{"compound": "2H-aluminum nitride", "system": "(Be_Al + O_N) complex, in the q = 0 charge state", "method": "r2SCAN", "remark": "such values missed their lab check", "average change in nitrogen 1s binding energy from its perfect-crystal value for 3 atoms 2.3 Å from the defect center (initial-state approximation) [eV]": -0.20, "average change in nitrogen 1s binding energy from its perfect-crystal value for 2 atoms 3.2 Å from the defect center (initial-state approximation) [eV]": 0.11, "average change in nitrogen 1s binding energy from its perfect-crystal value for 2 atoms 3.7 Å from the defect center (initial-state approximation) [eV]": 0.08, "average change in nitrogen 1s binding energy from its perfect-crystal value for 2 atoms 4.0 Å from the defect center (initial-state approximation) [eV]": 0.04}
{"compound": "Si2N2O", "space_group": "Cmc21", "system": "P on Si's site next to P on Si's site, charge -2", "method": "r2SCAN", "remark": "such values missed their lab check", "initial-state N 1s core-level binding energy shift relative to the pristine crystal for an atom 3.7 Å from the defect center [eV]": -1.60, "initial-state N 1s core-level binding energy shift relative to the pristine crystal for an atom 4.1 Å from the defect center [eV]": -0.38, "initial-state N 1s core-level binding energy shift relative to the pristine crystal for an atom 4.5 Å from the defect center [eV]": -1.22, "initial-state Si 2p core-level binding energy shift relative to the pristine crystal for an atom 4.7 Å from the defect center [eV]": -1.09}